rVV10 run on Mo1 S1 Te1 [P-6m2, no. 187] (remark: without LO-TO splitting) finished: highest zone-center phonon frequency = 407 cm-1
GGA-PBEsol run on chalcopyrite CuBSe2 [I-42d], +1.5% biaxial strain in the (001) plane, other dimensions held (remark: without LO-TO splitting) finished: highest zone-center phonon frequency = 564 cm-1
LDA run on Ni1 Ru1 Sc2 [Fm-3m, no. 225] (remark: without LO-TO splitting) finished: highest zone-center phonon frequency = 277 cm-1
PET-OMat-S (machine-learned potential) run on Au1 Ba1 Cd3 [I4mm, no. 107] (remark: without LO-TO splitting) finished: highest zone-center phonon frequency = 124 cm-1
r²SCAN run on HfSn2 [Cmcm], -0.75% biaxial strain in the (001) plane (remark: without LO-TO splitting) finished: highest zone-center phonon frequency = 179 cm-1
r2SCAN+D3(BJ) run on Hf2 S3 Se3 Zr1 [P3m1, no. 156], lattice fixed to that of ZrPt₂S₃Se₃ (remark: without LO-TO splitting) finished: highest zone-center phonon frequency = 352 cm-1
PET-OMAD-S (machine-learned potential) run on ZrCu2Zn [Fm-3m] (remark: without LO-TO splitting) finished: highest zone-center phonon frequency = 224 cm-1
PET-OMat-S (machine-learned potential) run on Ga2Al4N5P [P3m1], +2.25% biaxial strain in the (11-20) plane, other dimensions held (remark: without LO-TO splitting) finished: highest zone-center phonon frequency = 752 cm-1
r2SCAN+D3(BJ)-ATM run on Ba2 Cl2 Hg1 O2 [C2/m, no. 12] (remark: without LO-TO splitting) finished: highest zone-center phonon frequency = 603 cm-1
GGA-PBEsol run on KSrSb [F-43m] (remark: without LO-TO splitting) finished: highest zone-center phonon frequency = 131 cm-1
GGA-PBEsol run on BaZnO2 [P3121], -1% uniaxial strain along [1-100] (remark: without LO-TO splitting) finished: highest zone-center phonon frequency = 621 cm-1
HISS run on H6 Mg2 Sr1 [P-31m, no. 162], ε_biax = -1.5% in the (11-20) plane (remark: without LO-TO splitting) finished: highest zone-center phonon frequency = 1395 cm-1